Calculated properties

HSE06 run on wurtzite InP, point defect Ge_P, 25% Ge (remark: doubtful) finished: total spin moment ms of the cell = 0.000 μ_B, maximum spin magnetic moment on a single atom = 0.000 μ_B
r2SCAN run on scheelite-type HfGeO4, point defect N_O, 1 in 16 finished: total spin moment ms of the cell = 1 μ_B, maximum spin magnetic moment on a single atom = 0.578 μ_B
LDA run on B1 N1 (space group P-6m2), neutral point defect V_N (site 1 of 2), 48-atom cell (remark: doubtful: the moment doesn't fit the electron count, so bands are partly filled on this k-mesh) finished: total spin moment ms of the cell = 0.804 μ_B, maximum spin magnetic moment on a single atom = 0.158 μ_B
PBEsol run on Sr2HfTiO6 (space group I4/m), Bi substituting for Hf, 1 in 4 (remark: doubtful) finished: total spin moment ms of the cell = 0.107 μ_B, maximum spin magnetic moment on a single atom = 0.013 μ_B
LDA run on ordered MoS1.25Se0.75 (space group P3m1), neutral point defect Mo_Se (site 3 of 3), 36-atom cell (remark: doubtful: the moment doesn't fit the electron count, so bands are partly filled on this k-mesh) finished: total spin moment ms of the cell = 1.891 μ_B, maximum spin magnetic moment on a single atom = 1.350 μ_B
LAK run on GdYPt2Bi2 (space group R3m), Sr substituting for Y, 1 in 4 (remark: doubtful) finished: total spin moment ms of the cell = 28.33 μ_B, maximum spin magnetic moment on a single atom = 6.790 μ_B
PBE run on Ga1 Ni6 Si1 (space group P4/mmm), point defect Pt_Ni (next to 8 Ni and 4 Si), 16.7% Pt finished: total spin moment ms of the cell = 0.808 μ_B, maximum spin magnetic moment on a single atom = 0.177 μ_B
PBEsol run on ordered W0.25Mo0.75Se2 (space group P-6m2), point defect Sn_Mo (site 1 of 2), 1 in 9 (remark: doubtful) finished: total spin moment ms of the cell = 0.000 μ_B
LDA run on ordered Ge0.25Si0.75 (space group P2/m), neutral point defect V_Si (next to 4 Si), 32-atom cell (remark: doubtful: the moment doesn't fit the electron count, so bands are partly filled on this k-mesh) finished: total spin moment ms of the cell = 0.502 μ_B, maximum spin magnetic moment on a single atom = 0.228 μ_B
PBE run on ordered Sc0.5Al0.5N (space group Pmn21), neutral point defect V_N (next to 3 Al and 1 Sc), 32-atom cell finished: total spin moment ms of the cell = 0.942 μ_B, maximum spin magnetic moment on a single atom = 0.099 μ_B
PBE+D3(BJ) run on CsRb3H4 (space group Pm-3m), neutral H interstitial, 32-atom cell finished: total spin moment ms of the cell = 1 μ_B, maximum spin magnetic moment on a single atom = 0.282 μ_B
r2SCAN run on Zn6S2Se3Te (space group P3m1), Sb substituting for Se (site 1 of 3), 1 in 9 (remark: doubtful: the moment doesn't fit the electron count, so bands are partly filled on this k-mesh) finished: total spin moment ms of the cell = 0.501 μ_B, maximum spin magnetic moment on a single atom = 0.113 μ_B
mBJ run on Mg2 O6 Si1 Ti1 (space group R3), neutral point defect V_Ti, 40-atom cell finished: total spin moment ms of the cell = 4 μ_B, maximum spin magnetic moment on a single atom = 0.731 μ_B
LDA run on thortveitite-type In2Si2O7, point defect N_O (site 2 of 3), 14.3% N finished: total spin moment ms of the cell = 1 μ_B, maximum spin magnetic moment on a single atom = 0.445 μ_B
rev-vdW-DF2 run on Mg1 O4 Pb3 (space group P4mm), point defect Tl_Pb (site 3 of 3), 1 in 12 (remark: doubtful: the moment doesn't fit the electron count, so bands are partly filled on this k-mesh) finished: total spin moment ms of the cell = 0.565 μ_B, maximum spin magnetic moment on a single atom = 0.058 μ_B
r2SCAN run on K2TaNbO6 (space group Pm), Zr substituting for Ta, 1 in 4 (remark: doubtful) finished: total spin moment ms of the cell = 0.144 μ_B, maximum spin magnetic moment on a single atom = 0.053 μ_B